amorphous Al₂O₃ with 7.2×10¹⁴ OH/cm², reaction Mo(CO)6 → Mo(CO)5* + CO at a full inhibitor layer of 1,2,4-triazole (bound by triazole + OH* → C2H2N3* + H2O; 2.7 per nm²), less one molecule per cell,, in-plane cell area 1.11 nm², pressure of the gas 10 Pa by transition-state theory on HSE06-D3(BJ)//r2SCAN+rVV10 (remark: not checked against measurements; one patch of a glass that a learned potential made; the slab has a lower form; with estimated vibrations) → log10 of the site-normalised net rate (s⁻¹) at 150 °C, parallel reactions not considered -8.6, log10 of the site-normalised net rate (s⁻¹) at 250 °C, parallel reactions not considered -7.0, log10 of the site-normalised net rate (s⁻¹) at 350 °C, parallel reactions not considered -5.9
methylated amorphous SiO2 (a model of SiOCH), with 2.8 Si-CH3 and 1.4 OH per nm², reaction Ru(PhEt)(Et-chd) → Ru(PhEt)* + Et-chd (Ru(PhEt)(Et-chd) = (1-ethyl-1,4-cyclohexadiene)(ethylbenzene)ruthenium), 1.45 nm² cell, gas at 10 Pa by transition-state theory on ωB97M-V//r2SCAN+rVV10 (remark: r2SCAN+rVV10 missed its lab check on sticking probabilities; a lower path may exist; an upper limit; from a constrained structure, not a true saddle; one patch of a glass that a learned potential made; other bonds change too; the final products' energy is unknown; the product isn't quite the equation's; the slab may have a lower form; with estimated vibrations) → log10 of the site-normalised net rate (s⁻¹) at 150 °C, parallel reactions not considered -12.4, log10 of the site-normalised net rate (s⁻¹) at 250 °C, parallel reactions not considered -10.5, log10 of the site-normalised net rate (s⁻¹) at 350 °C, parallel reactions not considered -9.2, log10 of the site-normalised net rate (s⁻¹) at 450 °C, parallel reactions not considered -8.3